Calculated properties

Compound  Symmetry  Case  lab value  Theory  Remark  ΔE_f [eV atom⁻¹]
NbZr2Hf2S10  P3m1, no. 156  -  -  DFT-LDA  doubtful: it includes the strain energy of another functional's geometry  -1.68
SnAg4Sb  P4mm, no. 99  -  -  r2SCAN meta-GGA  -  0.06
Sn2SiGe2  Cm  -  -  WC  doubtful: it includes the strain energy of another functional's geometry  0.08
HfPdRuGa  F-43m  -  -  MACE-MPA-0 (machine-learned potential)  -  -0.65
TiMo2Se3Te3  Cm, no. 8  -  -  HSE06 hybrid DFT  doubtful: it includes the strain energy of another functional's geometry  -0.63
Rh8Al5Ga3  R3  -  -  DFT-LDA  doubtful: it includes the strain energy of another functional's geometry  -0.83
KInO2  R-3m  -  -  r2SCAN meta-GGA  -  -1.53
LaMgGeI  R-3m  -  -  rev-vdW-DF2  -  -1.10
Cu2TlAlSe4  Ama2  -  -  DFT-LDA  doubtful: it includes the strain energy of another functional's geometry  -0.32
As4Se2S3  C2/c  -  -  r2SCAN-L  doubtful: it includes the strain energy of another functional's geometry  -0.08
In4GeSb2Se  I-42m  -  -  DFT-LDA  -  -0.13
In5Ni4Fe  P4/mmm, no. 123  -  -  DFT (PBEsol)  -  -0.05
In4NP2Sb  P3m1, no. 156  -  -  DFT (PBEsol)  -  0.06
PtSn2TaS8  P2/m, no. 10  -  -  revTPSS  doubtful: it includes the strain energy of another functional's geometry  -0.48
Bi2ZnAuLa  P3m1, no. 156  -  -  PET-OMat-S (machine-learned potential)  -  -0.43
AsS2  Pa-3  -  -  r2SCAN+D3(BJ)  -  0.19
ordered Cd2Se0.5S0.5Po  Ama2, no. 40  -  -  HSE06 hybrid DFT  -  -0.56
Ti2CSb  P63/mmc  -  -  AM05  -  -0.77
Au2InSb  P-1, no. 2  -  -  MACE-MPA-0 (machine-learned potential)  -  -0.13
Mo2WNbSi2Ge6  Imm2, no. 44  -  -  r2SCAN meta-GGA  -  -0.14
AgAuZr2  Pmma, no. 51  -  -  PET-OMAD-S (machine-learned potential)  -  -0.37
Al4CoCdO8  F-43m, no. 216  -  -  r2SCAN+rVV10  -  -2.74
ordered Hf1.5Ti1.5Ni2Zn  I4/mmm, no. 139  I4/mmm site ordering, fraction of unlike pairs = 100%  -  DFT (PBEsol)  -  -0.31
ZnS  P3m1  -  ZnS (sphalerite, F-43m): formation enthalpy = -202.9 kJ/mol (298 K)  PET-OMat-S+D3(BJ) (machine-learned potential)  -  -0.87